First-principles data

third transition state in the aqueous cleavage of the Ge-O bond of Ge(OH)3-OGe(OH)3 (a cluster model of GeO2) by oxalic acid, 3 further explicit waters, etchant at 1 mol/L, associative path; at this point: Ge-O forms and H transfer / B3LYP-D4/C-PCM / germanium–oxygen separation along the bond to the leaving group: 1.811 Å / imaginary-mode frequency νi (magnitude): 560 cm⁻¹ / length of the forming Ge–O bond: 2.389 Å / bond angle between the attacking and departing groups: 75 °